* the reaction RhCl(CO)2* → Rh(CO)2* + Cl* on Rh(100): harmonic transition-state theory on r²SCAN+rVV10//rev-vdW-DF2 (remark: the same calculation in rev-vdW-DF2 missed its lab check on barriers; it probably has a faster way to split) log10 of the forward rate constant in s⁻¹ at 200 °C 11.8, log10 of the forward rate constant in s⁻¹ at 300 °C 11.9, log10 of the forward rate constant in s⁻¹ at 400 °C 12.0, log10 of the reverse rate constant in s⁻¹ at 300 °C, per site at unit coverages 6.9, reactive sticking coefficient at 300 °C (log10) 0.0